DFT results

Q: What does r²SCAN+rVV10 give for GaLi3O3 (R-3, no. 148)?
A: The net spin moment is 0.00 μB per atom.

Q: What does r2SCAN give for MoCs3O5 (I4/mmm, no. 139)?
A: The net spin moment is 0.00 μB per atom.

Q: What does r2SCAN give for BiHf7Zr8O32 (P-42m)?
A: The net spin moment is 0.00 μB per atom.

Q: What does r2SCAN give for Sn3GaCuMgAs6 (P2_1, no. 4)?
A: The net spin moment is 0.00 μB per atom.

Q: What does r²SCAN+rVV10 give for ScSbS3 (P2_1/m, no. 11)?
A: The net spin moment is 0.00 μB per atom.

Q: What does HSE06+D3 give for BiLuO4 (C2/c, no. 15)?
A: The net spin moment is 0.00 μB per atom.

Q: What does r2SCAN give for TaHf4N4 (I4/m, no. 87)?
A: The net spin moment is 0.00 μB per atom.

Q: What does r2SCAN give for phenacite (Be2SiO4)?
A: The net spin moment is 0.00 μB per atom.

Task: estimate the r2SCAN result for ScGa15N16 (I-43m).
Answer: net spin moment 0.00 μB per atom

Task: estimate the r²SCAN+rVV10 result for TlGeCl3 (R3m, no. 160).
Answer: net spin moment 0.00 μB per atom

Task: estimate the r²SCAN+U result for Fe16NaGe7O32 (R3m, no. 160).
Answer: net spin moment 0.00 μB per atom

Task: estimate the r²SCAN+rVV10 result for ordered Sn0.1Si0.9 (I-4m2, no. 119).
Answer: net spin moment 0.00 μB per atom